DFT results

crystal & symmetry & method & calculated minimum vertical band gap [eV] \\
\hline
Tl2O6BrCl & R3m & LDA & 3.893 \\
Ca3Ga3Si2SbO14 & P321 & PBEsol+D3 & 3.748 \\
C4H6N2S2Sn & Pmmn & HISS & 5.563 \\
BaSr2Sc2O6 & I4/mmm & CAM-B3LYP+SOC & 6.452 \\